bare Ru(0001) versus hydroxylated monoclinic ZrO2(-111), with 4.5 bridging OH per nm², initial uptake of bis(ethylcyclopentadienyl)ruthenium after the inhibitor butanal (100 Pa; a full layer wherever it stays), precursor at 10 Pa / transition-state theory on optB88-vdW//r²SCAN+rVV10 (no better than guessing on published processes) (remark: r2SCAN+rVV10 missed its lab check on sticking probabilities; first steps on ideal surfaces, not a film's selectivity; this approach missed its lab check on selectivity; uptake on Ru(0001) is rough; uptake on ZrO2 is rough) / orders of magnitude by which uptake on Ru(0001) is faster than on ZrO<sub>2</sub> at 150 °C 1.7 / orders of magnitude by which uptake on Ru(0001) is faster than on ZrO<sub>2</sub> at 250 °C 1.4 / orders of magnitude by which uptake on Ru(0001) is faster than on ZrO<sub>2</sub> at 350 °C 1.2